Computed values

magnesium dichloride (MgCl<sub>2</sub>) [Pnnm]
functional: HSEsol
theoretical band gap: 6.3 eV
expt.: MgCl2 (R-3m): band gap = 9.2 eV

Ca<sub>4</sub>SnPbO<sub>8</sub> (calcium tin lead oxide) [P2/m], -3% (100) biaxial strain
functional: PET-OMAD-S (machine-learned potential)
cell volume per atom: 13 Å³/atom

HfNb<sub>2</sub>VC<sub>4</sub> (hafnium niobium vanadium carbide) [R3m], +1% (0001) biaxial strain
functional: rev-vdW-DF2
density of electronic states g(E) within roughly 0.2 eV on either side of the Fermi level: 0.430 states/eV per atom
total energy per atom referenced to zero strain: 3.942 meV atom⁻¹
mean biaxial stress (tension positive): 5.472 GPa

Ge<sub>2</sub>Si<sub>3</sub>C<sub>3</sub>Sn<sub>2</sub> [R3m]
functional: LDA
cell volume per atom: 16 Å³/atom